{"formula": "Rb2ZrClI3Br2", "sg": "Cm", "case": "+1% uniaxial strain along [001]", "xc": "DFT (r2SCAN)", "total energy per atom referenced to zero strain [meV/atom]": 0.202, "uniaxial tensile stress (negative in compression) [GPa]": 0.161}
{"formula": "half-Heusler ScNiSb", "xc": "PET-OMAD-S (machine-learned potential)", "Poisson's ratio (Hill)": 0.257, "polycrystalline P-wave velocity [km s⁻¹]": 5.311, "polycrystalline transverse sound velocity [km s⁻¹]": 3.039, "Θ_D (elastic) [K]": 381.4}